We ran PBEsol on D019 Fe3Sn (-1.2% biaxial strain in the (0001) plane) and found that its lowest optical phonon at the zone centre (negative if imaginary) is 109.6 cm⁻¹.

We ran PBEsol on TiZn2Al (P4/mmm) and found that its lowest optical phonon at the zone centre (negative if imaginary) is 151.0 cm⁻¹.